{"formula": "monoclinic K2CaI2Br2", "sg": "Cm, no. 8", "xc": "optB86b-vdW", "remark": "doubtful: it includes the strain energy of another functional's geometry", "energy of mixing ΔE_mix (reference states: K2CaBr4 and K2CaI4, both in space group C2/m) [meV/atom]": 4.080}